| Formula | System | Functional | Remark | Result |
|---|---|---|---|---|
| a single S adatom on graphene | - | r2SCAN+rVV10 | - | distance to the closest C atom at the energetically most favorable site 1.91 Å; elevation above the unadsorbed surface's outermost atom at the energetically lowest site 2.18 Å; net atomic charge from Bader analysis at the most stable site -0.11 e; absolute Hirshfeld spin moment of the adatom at its most stable site 0.00 μ_B |
| the gas-phase reaction Al(CH3CH(CH3)O)I2 → AlHI2 + CH3C(CH3)O | - | PBE0-D3(BJ) | not checked against measurements | reaction enthalpy at 298 K 180.0 kJ/mol; reaction entropy at 298 K and 1 bar 174 J/(mol K) |
| reaction in which H2O2 oxidizes the Si-Si bond of the silicon model cluster SiH2(OH)-SiH2F in water | extra explicit H2O: 3, etchant: 1 mol/L, path: alternative to lowest found, mechanism: multistep oxidation | r2SCAN-D4/SMD//B3LYP-D4 | this method missed its lab check | effective activation Gibbs energy at 25 °C (maximum rise above the lowest preceding minimum, reactants included) 48.1 kJ/mol |
| P21/c-phase HfO2 with 3.12% of cation sites Y, 3.12% of cation sites Sc and 1.56% of O sites vacant to compensate charge | zero stress, one Hf30YScO63 special quasirandom structure (SQS) | DFT (LDA) | not checked against measurements | shortest lattice parameter of the pseudocubic cell 5.064 Å; intermediate pseudocubic lattice parameter 5.146 Å; longest pseudocubic axis 5.218 Å |